[transition-state theory on r2SCAN+rVV10] phosphosilicate glass (PSG) with P:Si = 1:8 (Si₃₂P₄O₇₄ model), reaction P-O + HBr → P-Br + H-O of one molecule with one P-O bond, one typical site, d(P–O) = 1.55 Å, ∠P–O–Si = 152°, attacked P coordination 4 O, leaving O coordination 1 P + 1 Si (remark: not checked against measurements; the glass is a bond-switching model; rough, as the saddle's unstable mode wasn't resolved; no tunnelling or back reaction): base-10 logarithm of the ZPE-inclusive rate prefactor in s⁻¹ at 25 °C = 11.1, decadic logarithm of the rate coefficient in s⁻¹ for a molecule in the site neighbouring the bond at 400 °C = -6.2, base-10 logarithm of the per-bond reaction rate in s⁻¹ under equilibrium with the gas phase (p = 1 bar, T = 400 °C) = -13.7, base-10 logarithm of the ZPE-inclusive rate prefactor in s⁻¹ at 400 °C = 11.8, decadic logarithm of the rate coefficient in s⁻¹ for a molecule in the site neighbouring the bond at 900 °C = 1.7, base-10 logarithm of the per-bond reaction rate in s⁻¹ under equilibrium with the gas phase (p = 1 bar, T = 900 °C) = -5.9
[r2SCAN meta-GGA] amorphous In-Ga mixed oxide with a molar In-to-Ga ratio of 1:5, Ga atom (bonded to 5 O; 2.82 Å from the defect) at interstitial H (charge +1; as a hydroxyl; nearest metals Ga at 2.3 Å, Ga at 2.6 Å, Ga at 2.8 Å, Ga at 2.8 Å and Ga at 2.8 Å) (remark: such values missed their lab check; a learned potential made the glass): nuclear quadrupole coupling constant C_Q of ⁷¹Ga = 14.9 MHz, quadrupolar asymmetry parameter ηQ = 0.68
[optB88-vdW//rev-vdW-DF2] the reaction SiH3CH3* → CH3* + SiH3* on Si-terminated NiSi2(111) precovered with 9.5 Cl per nm², 1.15 nm² cell (remark: the same calculation in rev-vdW-DF2 missed its lab check on clean surfaces' barriers; the surface itself rearranges; the barrier may be too high, as the path starts above the reactants' lowest state; the layer rearranges into a higher form than its reference, and a lower one may exist): forward barrier Ea,fwd, referenced to the adsorbed reactant = 3.06 eV
[r2SCAN on r2SCAN+rVV10 geometries] Ge(100)-p(2×2) (clean, buckled dimers), C atom (in C6H18N3Sn; bonded to 3 H and N; one of 6 alike) of reacted Sn(NMe2)4 (split into C6H18N3Sn (on Ge) and C2H6N (on Ge)), coverage 0.78 × 10¹⁴ cm⁻² (remark: other products may be lower): Bader atomic charge q(C) in the electronic ground state = 0.25 e, Bader charge of C with the core hole (hole charge included) = -0.82 e, Bader electron gain ΔN of the adsorbate in response to core ionization (overestimates the transferred charge) = 0.22, peak-to-peak variation of the initial-state carbon 1s shift among like atoms = 0.53 eV